crystal & symmetry & case & functional & remark & effective activation energy at 300 °C of diffusion by the Al vacancy, formation plus migration (along a) [eV] & effective activation energy at 300 °C of diffusion by the Al interstitial, formation plus migration (along a) [eV] \\
\hline
Al6Re & Cmcm & 0.2 at.% excess Al & RPBE + dilute-defect thermodynamics & the same calculation in r2SCAN missed its lab check on diffusion in compounds & 2.00 & 1.74 \\